GGA-PBEsol gives zinc silicate phase II a calculated minimum direct band gap of 2.83 eV. In experiments on Zn2SiO4 (willemite, R-3), the band gap is 5.4 eV.

r²SCAN predicts that Ca4NiIr3O14 [R-3m] has a maximum magnetic moment on an individual atom of 0.64 Bohr magnetons, a spontaneous magnetization of 0.22 T and a Fermi-level spin polarization magnitude of 14 %.

r2SCAN+U gives magnesium vanadium oxide (Mg2VO4) [I41/amd] an atomic volume of 10.3 Å3/atom.

r²SCAN gives Mn2Pd intermetallic [I4/mmm] a magnetic moment per atom of 0.00 Bohr magnetons per atom.

r2SCAN+rVV10 gives AlSnAsO4 [Pbam] an atomic volume of 13.0 Å3/atom.

GGA-PBEsol gives a (30-2)-oriented surface of P3N5 (triphosphorus pentanitride) [P21/c] a γ_surf of 0.94 J m-2.

G0W0 from r2SCAN predicts that cadmium niobium oxide (Cd4Nb2O9) [P-3c1] (start: r²SCAN) has a lowest direct Eg^QP (G0W0 from r2SCAN) of 4.03 eV and a r2SCAN-based G0W0 direct–fundamental gap difference of 0.01 eV.

r2SCAN+U gives F2MoO [C2] a modulus of rigidity (G) of 31 GPa and an E of 70 GPa.

r²SCAN predicts that copper gallium oxide (Cu3GaO3) [P1] has a maximum magnetic moment on an individual atom of 0.58 Bohr magnetons, a spontaneous magnetization of 0.02 T, a Fermi-level spin polarization magnitude of 18 % and an energy gain of the FM state over the most stable alternative spin configuration of -55 meV per magnetic atom.

r²SCAN predicts that BCa2FO3 [Pnma] has a heat of formation of -3.38 eV per atom.

r²SCAN predicts that platinum aluminum germanide (PtAl4Ge5) [P-4m2] has a theoretical density of 5.41 g/cm^3, an E_hull (compound itself excluded from the hull) of 101 meV per atom, an E_coh per atom of 4.15 eV per atom and a N(EF) of 0.28 per eV per atom.

PBEsol+DMFT at 600 K with a fixed double counting, paramagnetic predicts that scandium titanium palladium antimonide (Sc3TiPd4Sb4) [P-43m] (double counting: fixed, bands: pbesol, kelvin: 600) has a charge gap of the paramagnetic DMFT solution of 0.0 eV, a DMFT mass enhancement 1/Z of 1.28, a Sommerfeld constant per formula unit calculated within DMFT of 17.0 mJ/(mol K²), a largest screened local moment along one axis from paramagnetic DMFT of 0.60 Bohr magnetons and a largest single-axis instantaneous local moment from dynamical mean-field theory of 1.69 Bohr magnetons.